crystal & space group & case & method & calculated band-gap energy [eV] & experiment \\
\hline
HfNbC2 & R-3m & (11-20) surface, 8.0 Å film & rev-vdW-DF2 & 0.00 & - \\
HfZr$_{2}$TaS$_{8}$ & P2 & isolated sheet, 2 layers & PBE+D3(BJ) & 0.00 & - \\
MnFePdNi$_{3}$Pt$_{2}$ & Amm2 & - & PBE & 0.00 & - \\
ilmenite-type MgSnO3 & R-3 & (11-20) surface, 8.0 Å film & HSE06 & 2.80 & MgSnO3 (phase not stated): optical gap = 3.38 eV (film, direct allowed, spray-deposited from 1:1 Mg:Sn solution, annealed at 500 C, Tauc plot) \\